Relaxed structures from a DFT study of interstitial Al at the C core of the 90° Shockley partial in SiC (F-43m)

They can include metastable forms and reference structures, such as a clean host or a free molecule. Learned potentials proposed many of the starting structures, and made any amorphous part.

The defect in the dipole's cell (AlC288Si288, charge +1), relaxed in r2SCAN:
577
Lattice="15.0888 -15.1411 0.0158 16.9147 15.1411 -0.0209 0 0 12.3218" pbc="T T T"
Si 17.465 -12.284 0.011
C 17.398 -10.396 0.009
Si 13.841 -9.78 0.008
C 8.439 -7.89 0.012
C 13.82 -7.888 0.008
C 19.138 -7.865 0.008
Si 15.605 -7.258 0.01
Si 20.908 -7.247 0.008
C 15.632 -5.369 0.013
C 20.928 -5.372 0.015
Si 22.701 -4.773 0.026
Si 6.6 -4.694 0.01
Si 12.082 -4.719 0.005
Si 17.416 -4.74 0.014
C 17.499 -2.854 0.019
C 22.756 -2.879 0.032
C 27.882 -2.935 0.012
C 6.526 -2.805 0.005
C 12.18 -2.828 0.006
Si 2.885 -2.195 0.009
Si 14.013 -2.202 0.012
Si 19.28 -2.23 0.022
C 2.63 -0.308 0.031
C 14.263 -0.318 0.014
C 19.432 -0.338 0.046
Si 0.831 0.32 0.002
Si 16.051 0.317 0.012
Si 21.216 0.251 0.03
Si 6.053 0.364 0.017
C 21.643 2.149 0.005
C 27.275 2.141 -0.003
C 16.266 2.205 0.009
C 11.066 2.349 -0.002
Si 18.062 2.839 0.012
Si 12.817 2.899 0.007
C 18.148 4.729 0.006
C 23.536 4.684 0.023
C 12.865 4.765 0.01
Si 25.349 5.327 0.002
Si 9.344 5.395 -0.009
Si 14.627 5.375 0.008
Si 19.939 5.356 0.011
C 9.341 7.252 0
C 14.639 7.252 0.007
C 19.966 7.25 0.002
Si 11.107 7.857 0.018
Si 16.402 7.885 0
Si 21.752 7.891 0.005
C 11.09 9.724 0.041
C 16.371 9.771 -0.007
C 21.732 9.788 -0.007
Si 12.845 10.341 0.006
Si 18.134 10.407 -0.01
C 18.043 12.296 -0.018
Si 14.507 12.896 -0.014
Si 10.902 0.504 0.144
Si 23.513 2.781 0.106
Si 24.536 -2.328 0.151
C 25.102 -0.498 0.569
Si 8.805 0.51 1.17
C 26.631 -0.504 1.31
C 13.065 -12.938 1.542
Si 14.827 -12.294 1.548
C 14.742 -10.406 1.548
C 20.033 -10.363 1.534
Si 11.135 -9.806 1.549
Si 16.511 -9.77 1.549
C 11.127 -7.891 1.545
C 16.491 -7.884 1.549
C 21.777 -7.875 1.543
Si 12.928 -7.256 1.549
Si 18.261 -7.25 1.55
C 7.548 -5.301 1.545
Si 9.364 -4.662 1.509
C 9.404 -2.735 1.452
Si 26.986 -2.342 1.548
Si 11.326 -2.153 1.533
C 22.117 -0.379 1.506
Si 30.228 0.31 1.523
C 3.265 2.23 1.533
C 13.638 2.218 1.55
C 8.445 2.324 1.47
Si 26.278 2.725 1.544
Si 4.986 2.908 1.518
Si 10.195 2.951 1.53
C 15.492 4.734 1.548
C 26.242 4.66 1.531
C 10.218 4.801 1.543
Si 6.698 5.408 1.512
Si 11.987 5.383 1.548
Si 17.268 5.367 1.548
C 17.292 7.256 1.542
C 22.664 7.252 1.546
Si 13.752 7.867 1.549
Si 19.07 7.89 1.541
C 13.727 9.74 1.548
C 19.046 9.784 1.534
Si 15.476 10.387 1.536
Si 20.824 10.432 1.533
C 15.395 12.272 1.525
Si 17.131 12.926 1.524
C 16.925 14.818 1.524
Si 23.547 -7.287 1.553
Si 7.543 -7.232 1.556
C 12.957 -5.357 1.552
C 18.287 -5.368 1.552
C 23.545 -5.436 1.561
Si 20.061 -4.753 1.555
Si 25.297 -4.837 1.62
Si 14.761 -4.733 1.554
C 20.135 -2.868 1.553
C 3.832 -2.814 1.553
C 14.854 -2.841 1.561
Si 21.909 -2.273 1.564
Si 16.661 -2.208 1.561
Si 5.615 -2.143 1.568
C 5.344 -0.256 1.614
C 11.739 -0.301 1.596
C 16.854 -0.319 1.571
Si 3.492 0.345 1.564
Si 13.477 0.326 1.571
Si 18.644 0.314 1.572
C 24.376 2.105 1.64
C 18.931 2.202 1.556
Si 15.414 2.848 1.553
Si 20.762 2.816 1.568
C 20.835 4.713 1.552
Si 22.642 5.336 1.571
C 11.991 7.246 1.556
C 25.273 -2.989 1.7
Si 23.898 0.229 1.817
C 9.081 -0.276 2.894
Si 27.437 0.261 2.944
Si 8.595 -2.104 3.023
C 29.308 -0.34 3.002
Si 21.319 0.266 3.049
C 27.255 2.161 3.048
Si 7.577 2.953 3.019
C 7.58 4.808 3.047
Si 14.485 12.91 3.05
C 15.724 -12.927 3.087
Si 17.473 -12.284 3.092
C 12.054 -10.423 3.084
C 17.399 -10.4 3.088
Si 13.84 -9.781 3.086
Si 19.153 -9.757 3.084
C 8.44 -7.887 3.092
C 13.823 -7.888 3.087
C 19.133 -7.885 3.088
Si 15.608 -7.256 3.089
Si 20.896 -7.271 3.086
Si 10.236 -7.232 3.083
C 15.641 -5.367 3.091
C 20.903 -5.412 3.092
C 10.252 -5.306 3.072
Si 22.669 -4.844 3.096
Si 12.074 -4.705 3.091
Si 17.426 -4.736 3.092
Si 6.652 -4.637 3.092
C 22.675 -3.017 3.092
C 27.867 -2.91 3.091
C 12.15 -2.807 3.104
C 17.522 -2.848 3.094
C 6.647 -2.671 3.091
Si 2.879 -2.198 3.088
Si 14.003 -2.193 3.104
Si 19.311 -2.224 3.094
C 2.642 -0.307 3.089
C 14.257 -0.308 3.133
C 19.517 -0.334 3.085
Si 0.848 0.323 3.073
Si 10.849 0.348 3.097
Si 16.052 0.324 3.118
C 11.008 2.24 3.066
C 16.267 2.212 3.096
C 21.648 2.157 3.109
C 5.823 2.356 3.071
Si 18.065 2.848 3.096
Si 29.046 2.82 3.053
Si 12.782 2.856 3.084
C 12.844 4.736 3.088
C 18.151 4.738 3.09
C 23.542 4.68 3.12
Si 25.352 5.329 3.08
Si 9.342 5.405 3.078
Si 14.615 5.36 3.088
Si 19.945 5.363 3.092
C 14.632 7.24 3.087
C 9.339 7.259 3.086
C 19.975 7.264 3.082
Si 11.11 7.848 3.102
Si 16.398 7.879 3.083
Si 21.768 7.91 3.082
C 11.098 9.701 3.123
C 16.37 9.764 3.076
C 21.763 9.829 3.073
Si 12.838 10.351 3.089
Si 18.132 10.403 3.073
C 18.041 12.291 3.064
Si 24.36 -2.351 3.249
Si 6.018 0.506 3.217
Si 23.527 2.756 3.176
C 23.85 -0.512 3.686
Si 8.105 0.515 4.255
C 22.31 -0.5 4.417
C 26.765 -0.382 4.51
C 13.049 -12.94 4.613
Si 14.82 -12.3 4.624
C 14.739 -10.409 4.627
C 20.031 -10.359 4.634
Si 11.156 -9.779 4.624
Si 16.509 -9.772 4.629
C 11.14 -7.874 4.621
C 16.49 -7.886 4.629
C 21.779 -7.874 4.627
Si 18.26 -7.252 4.628
Si 23.548 -7.278 4.643
Si 7.543 -7.23 4.632
Si 12.937 -7.248 4.626
C 12.968 -5.353 4.626
C 18.286 -5.373 4.632
C 23.547 -5.422 4.649
C 7.548 -5.303 4.631
Si 20.06 -4.765 4.631
Si 9.361 -4.663 4.623
Si 14.771 -4.73 4.631
C 20.134 -2.889 4.633
C 3.815 -2.833 4.622
C 14.874 -2.842 4.634
C 9.395 -2.736 4.622
Si 21.909 -2.329 4.618
Si 26.976 -2.278 4.613
Si 16.685 -2.206 4.635
Si 5.58 -2.144 4.628
C 16.915 -0.318 4.639
Si 3.431 0.337 4.647
Si 18.719 0.314 4.626
Si 30.177 0.307 4.562
C 3.259 2.23 4.623
C 13.624 2.223 4.632
C 18.939 2.205 4.633
C 8.436 2.326 4.555
Si 15.409 2.85 4.631
Si 20.763 2.821 4.63
Si 26.35 2.809 4.618
Si 4.981 2.914 4.623
Si 10.19 2.907 4.605
C 15.488 4.735 4.63
C 20.836 4.719 4.632
C 26.283 4.711 4.612
C 10.213 4.774 4.615
Si 22.642 5.349 4.637
Si 6.7 5.406 4.599
Si 11.982 5.372 4.63
Si 17.267 5.367 4.628
C 11.989 7.236 4.638
C 17.29 7.253 4.624
C 22.662 7.261 4.624
Si 13.751 7.863 4.627
Si 19.069 7.885 4.622
C 13.726 9.736 4.622
C 19.043 9.776 4.613
Si 15.472 10.391 4.612
Si 20.818 10.423 4.611
C 15.386 12.281 4.595
Si 17.126 12.929 4.598
C 16.908 14.822 4.58
Si 25.307 -4.828 4.676
C 25.288 -2.975 4.716
Si 11.281 -2.154 4.657
C 5.171 -0.282 4.684
C 11.55 -0.268 4.704
Si 13.403 0.341 4.661
C 24.565 2.141 4.709
Si 25.017 0.254 4.888
C 7.827 -0.282 5.963
Si 27.593 0.258 6.049
C 27.864 -2.924 6.148
Si 8.318 -2.136 6.096
C 19.62 -0.338 6.122
C 29.383 -0.342 6.112
Si 21.512 0.254 6.07
C 21.696 2.154 6.142
C 27.282 2.157 6.144
C 5.875 2.26 6.147
Si 29.059 2.83 6.142
Si 7.587 2.941 6.107
C 7.578 4.798 6.134
C 18.043 12.296 6.141
Si 14.488 12.902 6.132
C 15.716 -12.927 6.167
Si 17.465 -12.283 6.172
C 12.06 -10.415 6.165
C 17.398 -10.395 6.17
Si 13.844 -9.777 6.168
Si 19.151 -9.738 6.166
C 8.443 -7.88 6.173
C 13.825 -7.883 6.168
C 19.139 -7.864 6.169
Si 15.61 -7.253 6.17
Si 10.243 -7.238 6.162
Si 20.908 -7.248 6.168
C 15.643 -5.363 6.173
C 20.929 -5.374 6.175
C 10.269 -5.329 6.151
Si 22.703 -4.78 6.189
Si 6.601 -4.693 6.17
Si 12.086 -4.715 6.165
Si 17.431 -4.734 6.173
C 22.76 -2.892 6.19
C 6.526 -2.804 6.167
C 12.183 -2.824 6.166
C 17.532 -2.844 6.174
Si 2.885 -2.195 6.169
Si 14.017 -2.198 6.17
Si 19.332 -2.224 6.167
C 2.629 -0.308 6.191
C 14.266 -0.314 6.171
Si 0.829 0.321 6.16
Si 16.057 0.323 6.159
Si 6.055 0.364 6.179
C 16.27 2.211 6.172
C 11.064 2.35 6.161
Si 18.071 2.844 6.168
Si 23.549 2.774 6.179
Si 12.815 2.902 6.17
C 18.15 4.731 6.171
C 23.549 4.692 6.172
C 12.864 4.767 6.173
Si 19.945 5.349 6.17
Si 25.358 5.338 6.152
Si 9.342 5.396 6.155
Si 14.625 5.378 6.17
C 19.968 7.247 6.167
C 9.339 7.253 6.166
C 14.639 7.253 6.168
Si 11.107 7.852 6.179
Si 16.401 7.886 6.162
Si 21.753 7.893 6.16
C 11.09 9.712 6.198
C 16.371 9.771 6.154
C 21.732 9.79 6.154
Si 12.837 10.348 6.157
Si 18.134 10.407 6.151
Si 24.539 -2.328 6.302
Si 10.898 0.506 6.308
C 25.091 -0.503 6.661
Si 8.805 0.511 7.334
C 26.625 -0.505 7.432
C 9.405 -2.733 7.612
Si 18.695 0.303 7.65
C 8.444 2.325 7.633
C 13.06 -12.938 7.698
Si 14.824 -12.295 7.707
C 14.742 -10.406 7.708
C 20.033 -10.36 7.695
Si 11.143 -9.8 7.705
Si 16.511 -9.769 7.71
C 11.132 -7.887 7.706
C 16.493 -7.883 7.71
C 21.778 -7.869 7.707
Si 12.932 -7.253 7.709
Si 23.545 -7.276 7.721
Si 7.546 -7.226 7.713
Si 18.265 -7.247 7.711
C 12.961 -5.354 7.711
C 18.293 -5.365 7.714
C 23.542 -5.42 7.734
C 7.549 -5.298 7.707
Si 9.366 -4.66 7.669
Si 14.765 -4.732 7.712
Si 20.07 -4.747 7.716
C 20.154 -2.861 7.716
C 3.831 -2.814 7.714
C 14.863 -2.839 7.715
Si 21.938 -2.261 7.726
Si 26.985 -2.34 7.689
Si 11.327 -2.151 7.692
Si 16.674 -2.21 7.707
Si 5.614 -2.143 7.729
C 22.187 -0.368 7.689
C 16.889 -0.32 7.689
Si 3.491 0.346 7.723
Si 13.479 0.328 7.727
Si 30.203 0.308 7.655
C 3.265 2.231 7.694
C 13.639 2.22 7.71
C 18.962 2.19 7.706
Si 26.297 2.737 7.682
Si 15.415 2.85 7.711
Si 20.802 2.784 7.692
Si 4.986 2.91 7.679
Si 10.194 2.952 7.692
C 15.492 4.735 7.71
C 20.852 4.691 7.715
C 26.253 4.671 7.689
C 10.217 4.802 7.706
Si 6.698 5.412 7.675
Si 11.987 5.384 7.711
Si 17.269 5.367 7.708
Si 22.646 5.352 7.7
C 11.99 7.247 7.719
C 17.292 7.256 7.704
C 22.665 7.259 7.702
Si 13.751 7.87 7.708
Si 19.07 7.889 7.701
C 13.724 9.744 7.702
C 19.046 9.784 7.695
Si 15.472 10.391 7.692
Si 20.823 10.432 7.693
C 15.388 12.276 7.673
Si 17.125 12.928 7.677
C 16.91 14.82 7.671
Si 25.303 -4.838 7.773
C 25.286 -3.005 7.838
C 5.344 -0.255 7.776
C 11.74 -0.3 7.756
C 24.407 2.144 7.753
Si 24.032 0.253 7.927
C 9.083 -0.276 9.057
Si 27.453 0.239 9.089
C 15.722 -12.927 9.246
C 12.051 -10.431 9.245
C 17.4 -10.398 9.25
Si 13.839 -9.786 9.247
Si 19.155 -9.752 9.246
C 13.821 -7.892 9.248
Si 15.606 -7.259 9.25
Si 20.903 -7.254 9.25
Si 10.24 -7.228 9.242
C 10.254 -5.305 9.232
C 27.875 -2.914 9.241
Si 2.876 -2.198 9.247
Si 8.596 -2.103 9.184
C 19.422 -0.359 9.209
C 2.636 -0.307 9.246
C 29.325 -0.341 9.151
Si 21.171 0.182 9.167
Si 0.84 0.322 9.225
C 27.242 2.141 9.208
C 11.009 2.239 9.227
C 16.276 2.207 9.248
C 5.823 2.357 9.232
Si 18.074 2.837 9.244
Si 29.046 2.81 9.214
Si 12.782 2.855 9.244
Si 23.573 2.882 9.222
Si 7.577 2.956 9.181
C 12.844 4.736 9.25
C 18.156 4.729 9.245
C 7.58 4.811 9.209
Si 25.373 5.345 9.234
Si 9.342 5.409 9.24
Si 14.615 5.361 9.248
Si 19.948 5.356 9.245
C 14.631 7.242 9.247
C 9.34 7.265 9.249
C 19.977 7.258 9.24
Si 16.397 7.88 9.242
Si 21.768 7.908 9.242
C 16.367 9.767 9.234
C 21.763 9.827 9.234
Si 12.84 10.349 9.245
Si 18.13 10.405 9.231
C 18.037 12.293 9.22
Si 14.492 12.911 9.203
Si 17.472 -12.283 9.253
C 8.445 -7.881 9.253
C 19.138 -7.876 9.25
C 15.636 -5.371 9.251
C 20.915 -5.386 9.26
Si 22.681 -4.788 9.271
Si 12.076 -4.705 9.251
Si 17.42 -4.743 9.253
Si 6.652 -4.637 9.253
C 17.507 -2.857 9.251
C 22.705 -2.927 9.285
C 12.153 -2.807 9.262
C 6.647 -2.671 9.253
Si 19.29 -2.251 9.251
Si 14.006 -2.194 9.258
C 14.269 -0.31 9.28
Si 10.852 0.348 9.258
Si 16.067 0.32 9.254
C 21.706 2.111 9.307
C 23.548 4.732 9.27
Si 11.11 7.853 9.264
C 11.099 9.707 9.285
Si 24.433 -2.292 9.371
Si 6.017 0.507 9.378
C 24.422 -0.434 9.573
Si 8.104 0.516 10.416
Al 23.122 0.763 10.438
C 26.985 -0.424 10.743
Si 30.185 0.3 10.724
C 8.436 2.326 10.715
C 16.913 14.822 10.74
C 13.045 -12.946 10.777
Si 14.819 -12.303 10.786
C 14.737 -10.413 10.789
C 20.033 -10.356 10.795
Si 11.153 -9.792 10.787
Si 16.508 -9.774 10.79
C 11.133 -7.885 10.782
C 16.487 -7.889 10.791
C 21.782 -7.866 10.788
Si 12.933 -7.255 10.787
Si 18.257 -7.254 10.79
Si 23.55 -7.266 10.802
Si 7.543 -7.231 10.795
C 12.962 -5.359 10.786
C 18.277 -5.377 10.795
C 23.553 -5.403 10.81
C 7.547 -5.305 10.792
Si 20.048 -4.761 10.799
Si 25.312 -4.807 10.837
Si 9.361 -4.665 10.784
Si 14.764 -4.736 10.791
C 20.105 -2.893 10.806
C 3.813 -2.833 10.782
C 14.863 -2.847 10.793
C 9.396 -2.737 10.782
Si 21.869 -2.285 10.817
Si 27.031 -2.311 10.793
Si 11.284 -2.155 10.817
Si 16.667 -2.214 10.794
Si 5.579 -2.144 10.789
C 21.789 -0.458 10.799
C 5.169 -0.282 10.843
C 16.884 -0.326 10.794
Si 3.428 0.337 10.806
Si 13.414 0.338 10.817
Si 18.666 0.302 10.797
C 3.258 2.231 10.783
C 13.628 2.219 10.789
C 18.937 2.192 10.788
Si 15.413 2.844 10.787
Si 20.747 2.823 10.812
Si 26.365 2.782 10.78
Si 4.981 2.916 10.783
Si 10.19 2.907 10.765
C 15.49 4.731 10.788
C 20.835 4.715 10.789
C 26.266 4.684 10.775
C 10.214 4.774 10.775
Si 6.701 5.411 10.759
Si 11.982 5.373 10.792
Si 17.269 5.362 10.785
Si 22.634 5.353 10.811
C 11.989 7.239 10.8
C 17.291 7.251 10.782
C 22.661 7.259 10.788
Si 13.751 7.864 10.788
Si 19.068 7.884 10.78
C 13.726 9.738 10.783
C 19.041 9.776 10.772
Si 15.472 10.392 10.773
Si 20.817 10.422 10.772
C 15.387 12.282 10.756
Si 17.127 12.929 10.758
C 25.309 -2.941 10.879
C 11.558 -0.27 10.862
C 24.506 2.122 10.889
Si 25.308 0.129 11.057
C 7.825 -0.283 12.123
C 15.716 -12.928 12.329
C 12.055 -10.42 12.329
Si 19.151 -9.738 12.328
Si 10.239 -7.245 12.325
C 10.265 -5.334 12.312
Si 8.317 -2.137 12.256
C 29.444 -0.348 12.308
Si 27.682 0.251 12.287
C 5.875 2.26 12.307
Si 29.061 2.828 12.309
Si 7.587 2.941 12.267
C 7.579 4.798 12.293
